Simulation summary

With r²SCAN, we obtain for Zr2BP (Cmcm) a mean density of states in a window of roughly ±0.2 eV centred on E_F of 0.337 states/eV per atom, a Hill-averaged shear modulus G_H of 67.06 GPa, a VRH-averaged elastic modulus E of 170.7 GPa, a Poisson's ratio (Hill) of 0.273, a polycrystalline longitudinal sound velocity of 6.169 km/s and a transverse acoustic velocity v_T in polycrystalline form of 3.449 km/s.
With rMGGAC, we obtain for PtCo7 (Fm-3m) (+1% (001) biaxial strain) a mean density of states in a window of roughly ±0.2 eV centred on E_F of 0.731 states/eV per atom, a spin polarisation near the Fermi level of -64.52 % and a largest local magnetic moment (spin contribution) of 2.021 Bohr magnetons.